DFT (r2SCAN) predicts that Cs2TlF4 in I4/mmm has a Fermi-level density of states g(EF) in the presence of SOC of 0.16 per eV per atom.